[DFT (r2SCAN)] AlBN2 (#115), (001)-plane biaxial strain: -1.2%: calculated smallest direct gap = 3.728 eV
[PBEsol+D3(BJ)] GeSi5N8 (#82), (110) in-plane biaxial strain of +3%, no out-of-plane cell relaxation: calculated smallest direct gap = 2.964 eV
[hybrid DFT (HSE06)] HfSSe (#10), (100)-plane biaxial strain: +0.75%: calculated smallest direct gap = 1.470 eV
[rev-vdW-DF2] Pd3Nb2S8 (#55), (001)-plane biaxial strain: -0.75%: calculated smallest direct gap = 0.901 eV